[r²SCAN+rVV10] t-ZrO2 (101) slab in vacuum (P42/nmc, 8 cation layers), Miller indices referred to a 3.6 × 3.6 × 5.2 Å cell, 4 H2O adsorbed per 45 Å² surface cell on each side (remark: not checked against measurements): effective coordination number (ECN) in cation layer 1 from the surface, top and bottom averaged = 6.1, effective coordination number (ECN) in cation layer 2 from the surface, top and bottom averaged = 6.5, effective coordination number (ECN) in cation layer 3 from the surface, top and bottom averaged = 6.6, effective coordination number (ECN) in cation layer 4 from the surface, top and bottom averaged = 6.6
[r²SCAN+rVV10] unsupported 8-cation-layer (011) slab cleaved from ferroelectric o-HfO2 (Pca21), bulk polarization along c, 1×2 supercell, F⁻ bound to the positive termination and F in place of O on the negative one, 1 of each per 74 Å² cell (remark: not checked against measurements): cation layer 1 effective coordination number (layers numbered from the +P face) = 5.7, cation layer 2 effective coordination number (layers numbered from the +P face) = 6.5, cation layer 3 effective coordination number (layers numbered from the +P face) = 6.4, cation layer 4 effective coordination number (layers numbered from the +P face) = 6.7, cation layer 5 effective coordination number (layers numbered from the +P face) = 6.5, cation layer 6 effective coordination number (layers numbered from the +P face) = 6.3
[r²SCAN+rVV10] t-Hf0.5Zr0.5O2 (110) slab in vacuum (P42/nmc, 6 cation layers), indexed on a 3.6 × 3.6 × 5.2 Å cell, Hf and Zr in alternate planes, at +1.5% biaxial strain, bare, held to its symmetry (remark: not checked against measurements; keeps its phase only while its symmetry is held): effective coordination number (ECN) in cation layer 1 from the surface, top and bottom averaged = 5.0, effective coordination number (ECN) in cation layer 2 from the surface, top and bottom averaged = 6.0, effective coordination number (ECN) in cation layer 3 from the surface, top and bottom averaged = 6.3